Computed values

β-Ga₂O₃ in C2/m (+1% isotropic strain within the (001) plane) was studied in GFN1-xTB (tight binding), where its E(ε) − E(0) equals 1.793 meV atom⁻¹ and its mean in-plane stress σ_∥ (positive = tensile) equals 2.478 GPa. Within HSE06 hybrid DFT, KLiBe2P2 in P-3m1 is found to have a theoretical lowest direct band-gap energy E_dir of 2.555 eV. Within PET-OMat-S (machine-learned potential), Hg₇S₄Te₃ in R3m is found to have an E_f of -0.10 eV atom⁻¹. Within DFT (PBEsol), VAlO₄ in F4̄3m is found to have an electron effective mass of 3.35 m₀.